Computed values

1. hexagonal VSn2 in #181: PBE formation enthalpy 0.14 eV per atom
2. rutile HfO2: r2SCAN (remark: doubtful: it includes the strain energy of another functional's geometry) formation enthalpy -3.88 eV per atom; vs observed: HfO2 (phase not stated): formation enthalpy -1113.7 kJ/mol, or -3.8476 eV/atom
3. PbGe7 in Pmm2: PBEsol formation enthalpy 0.09 eV per atom
4. tetragonal GaIn2SbAs2 in #119: PBE formation enthalpy -0.19 eV per atom
5. hexagonal ordered InSe0.5S0.5 in #187: r2SCAN+D3(BJ) (remark: doubtful: it includes the strain energy of another functional's geometry) formation enthalpy -0.71 eV per atom
6. tetragonal LuYAl2O6 in #123: PBE (remark: doubtful: it includes the strain energy of another functional's geometry) formation enthalpy -3.07 eV per atom
7. orthorhombic ZrNiH2 in #65: TPSS (remark: doubtful: it includes the strain energy of another functional's geometry) formation enthalpy -0.34 eV per atom
8. trigonal Ba2CrVS6 in #164: PET-OMat-S (machine-learned potential) formation enthalpy -1.30 eV per atom
9. orthorhombic ordered SnHf0.5Ti0.5O3 in #25: SevenNet-0 (machine-learned potential) formation enthalpy -2.44 eV per atom
10. Rh4SbAs in R-3m: LDA (remark: doubtful: it includes the strain energy of another functional's geometry) formation enthalpy -0.33 eV per atom
11. Ba3Cr4O9 in R-3: PBE+U formation enthalpy -2.55 eV per atom
12. monoclinic BeZn3Te4 in #9: MACE-MPA-0 (machine-learned potential) formation enthalpy -0.45 eV per atom
13. orthorhombic ordered Ta0.5Nb0.5N in #25: LDA (remark: doubtful: it includes the strain energy of another functional's geometry) formation enthalpy -1.56 eV per atom
14. hexagonal Hf2CoAl3 in #194: PBE formation enthalpy -0.49 eV per atom
15. YPbPTe in P4/mmm: r2SCAN (remark: doubtful: it includes the strain energy of another functional's geometry) formation enthalpy -0.92 eV per atom
16. orthorhombic Pt5PdGe2Si in #38: PBEsol formation enthalpy -0.53 eV per atom